Formula	Space group	Method	Elastic constant C33 [GPa]	Elastic constant C44 [GPa]	Poisson's ratio (Hill average)	Longitudinal speed of sound in a polycrystal [km/s]	Transverse speed of sound in a polycrystal [km/s]	Elastic Debye temperature [K]
CaNiCN	P4/nmm	GGA-PBEsol	324.6	74.34	0.279	7.468	4.137	621.2
tetragonal ZrTiRh	P4/nmm, #129	HSE06	206.1	85.91	0.308	5.720	3.011	389.2
RuCoNiAl3	P4mm	GGA-PBEsol	334.8	127.7	0.256	7.053	4.038	581.5
rhombohedral TiTa3Nb2N6	R32, #155	GGA-PBEsol	675.4	200.9	0.242	7.350	4.288	651.7